1. N-decorated O vacancy near the interface of amorphous HfO₂ on amorphous InGa₃Zn₂O₈, depth in a-InGa₃Zn₂O₈ = 2.5 Å, relative to interface 1: TASK (remark: one site in one model; the glass itself may hold the carrier; includes a wider rearrangement of the stack; its depth differs with its charge; the same calculation in HSE06 missed its lab check) (+5/+4) charge transition level above the VBM of amorphous InGa₃Zn₂O₈ 0.19 eV